First-principles data

When a (110)-oriented Zr<sub>2</sub>Sc<sub>2</sub>O<sub>7</sub> surface [C2/m, no. 12] (10.6 Å film) is calculated with hybrid DFT (HSE06), the conduction band minimum below the vacuum level is 2.24 eV.
When a (110)-oriented ordered In<sub>0.2</sub>Ga<sub>0.4</sub>Al<sub>0.4</sub>N surface [I4mm, no. 107] (8.6 Å film) is calculated with DFT (LDA), the conduction band minimum below the vacuum level is 3.95 eV.
We ran HISS on the (11-20) surface of PbSnPo2 [R-3m] (9.2 Å film) and found that its conduction band minimum below the vacuum level is 3.94 eV.
When a sheet of VSe2H [R3m] (1 layer) is calculated with rVV10, the conduction band minimum below the vacuum level is 4.47 eV.
When a (001)-oriented AuCs<sub>5</sub>Br<sub>4</sub> surface [I4/mmm, no. 139] (18.0 Å film) is calculated with DFT (PBEsol), the conduction band minimum below the vacuum level is 2.06 eV.
When a (110) film of Cs2In2As2S (about 12 Å thick (on the ordered crystal's own axes), with K for the outermost Cs) is calculated with HSE12, the conduction band minimum below the vacuum level is 2.36 eV.
We ran DFT (LDA) on a (010)-oriented Ba<sub>2</sub>CN<sub>2</sub>Br<sub>2</sub> surface [C2/m, no. 12] (11.5 Å film) and found that its conduction band minimum below the vacuum level is 1.98 eV.
We ran HSE12 on a two-dimensional structure of GeP [R3m, no. 160] (1 layer) and found that its conduction band minimum below the vacuum level is 3.99 eV.
When a (010)-oriented AlGa<sub>2</sub>P<sub>2</sub>Sb surface [Cm, no. 8] (4.0 Å film) is calculated with N12-SX, the conduction band minimum below the vacuum level is 3.27 eV.
We ran hybrid DFT (HSE06) on a (11-20)-oriented YLaAsSb surface [R3m, no. 160] (6.5 Å film) and found that its conduction band minimum below the vacuum level is 3.54 eV.
We ran HSE06+D3 on a two-dimensional structure of TaOI<sub>2</sub> [C2/m, no. 12] (1 layer) and found that its conduction band minimum below the vacuum level is 3.80 eV.
When a (11-20)-oriented ordered In<sub>0.25</sub>Ga<sub>0.75</sub>P<sub>0.75</sub>Sb<sub>0.25</sub> surface [P3m1, no. 156] (4.0 Å film) is calculated with DFT (r2SCAN), the conduction band minimum below the vacuum level is 3.70 eV.
When the (010) surface of In2AlAs2Sb [Cm] (10.8 Å film) is calculated with HSE12, the conduction band minimum below the vacuum level is 3.79 eV.
When a sheet of InGa2Te3 [Cm] (1 layer) is calculated with HSE06+D3(BJ), the conduction band minimum below the vacuum level is 3.33 eV.
We ran DFT (r2SCAN) on a (100)-oriented MoNaKO<sub>2</sub>F<sub>4</sub> surface [P4/nmm, no. 129] (6.0 Å film) and found that its conduction band minimum below the vacuum level is 4.78 eV.
We ran HSEsol on a (010)-oriented ordered BeHg<sub>0.5</sub>Zn<sub>0.5</sub>S<sub>2</sub> surface [Cm, no. 8] (3.7 Å film) and found that its conduction band minimum below the vacuum level is 3.15 eV.
We ran optB88-vdW on a two-dimensional structure of ordered W<sub>0.75</sub>Mo<sub>0.25</sub>STe [Cm, no. 8] (2 layers) and found that its conduction band minimum below the vacuum level is 3.97 eV.
We ran HLE16 on a (11-20)-oriented GaB<sub>2</sub>P<sub>2</sub>Sb surface [P3m1, no. 156] (7.2 Å film) and found that its conduction band minimum below the vacuum level is 5.28 eV.
When a (010)-oriented AlAgS<sub>2</sub> surface [Pna2<sub>1</sub>, no. 33] (3.9 Å film) is calculated with HISS, the conduction band minimum below the vacuum level is 3.03 eV.
When a sheet of BiSF [Pnma] (1 layer) is calculated with DFT (LDA), the conduction band minimum below the vacuum level is 4.34 eV.
We ran DFT (r2SCAN) on the (010) surface of Cu2HgGeSTe3 [Cm] (12.7 Å film) and found that its conduction band minimum below the vacuum level is 4.84 eV.
When a (100)-oriented Ga<sub>2</sub>BN<sub>2</sub>P surface [Imm2, no. 44] (4.8 Å film) is calculated with DFT (PBEsol), the conduction band minimum below the vacuum level is 4.63 eV.
We ran DFT (r2SCAN) on a (100)-oriented GdKTe<sub>4</sub> surface [P4/nbm, no. 125] (6.7 Å film) and found that its conduction band minimum below the vacuum level is 4.05 eV.
When a (100)-oriented ordered Ga<sub>0.2</sub>Al<sub>0.8</sub>P<sub>0.8</sub>As<sub>0.2</sub> surface [Imm2, no. 44] (5.8 Å film) is calculated with DFT (r2SCAN), the conduction band minimum below the vacuum level is 5.02 eV.
When a neutral vacancy on the Pt sublattice in a sheet of Pt<sub>2</sub>SnO<sub>6</sub> (27-atom cell) is calculated with revTPSS (remark: doubtful), the conduction band minimum below the vacuum level is 7.36 eV.
We ran DFT (PBEsol) on the (11-20) surface of Ba2NH [P-3m1] (5.8 Å film) and found that its conduction band minimum below the vacuum level is 1.28 eV.
We ran vdW-DF3-opt2 on the (11-20) surface of Cd5S2Se3 [R3m] (8.5 Å film) and found that its conduction band minimum below the vacuum level is 4.62 eV.
When a (11-20)-oriented GaBaGeH surface [P3m1, no. 156] (6.5 Å film) is calculated with HISS+SOC, the conduction band minimum below the vacuum level is 3.48 eV.
When the (110) surface of ZrSnS4 [Imma] (5.1 Å film) is calculated with rSCAN, the conduction band minimum below the vacuum level is 4.74 eV.
When a (100)-oriented ordered GaP<sub>0.6</sub>As<sub>0.4</sub> surface [Imm2, no. 44] (5.9 Å film) is calculated with r2SCAN+D4, the conduction band minimum below the vacuum level is 4.85 eV.
When a (001)-oriented Rb<sub>4</sub>OBr<sub>2</sub> surface [I4/mmm, no. 139] (8.5 Å film) is calculated with optPBE-vdW, the conduction band minimum below the vacuum level is 2.00 eV.
We ran HISS on a two-dimensional structure of AsS<sub>2</sub> [C2, no. 5] (2 layers) (remark: doubtful: the cells may differ in a second way, such as a distortion that only some of them made, so their differences needn't come from the stated change) and found that its conduction band minimum below the vacuum level is 3.17 eV.